First-principles data

LaAl3C3 [P63/mmc] (-2.4% biaxial strain in the (0001) plane) was studied in PBEsol, where its cell parameter a equals 3.390 Å, its cell length c equals 18.02 Å, its crystal density equals 4.739 g cm⁻³, its average distance from each atom to its closest neighbor equals 2.108 Å, its shortest C–X distance (X in the first shell) equals 1.957 Å and its longest C–neighbour distance in the first coordination sphere equals 2.072 Å.
Within PBEsol, La2Ni4Zn3Ge3 [P6/mmm] (-2.4% isotropic strain within the (0001) plane) is found to have a cell parameter a of 5.154 Å, a cell length c of 8.115 Å, a crystal density of 8.242 g cm⁻³, an average distance from each atom to its closest neighbor of 2.588 Å, a shortest Zn–X distance (X in the first shell) of 2.530 Å and a longest Zn–neighbour distance in the first coordination sphere of 2.577 Å.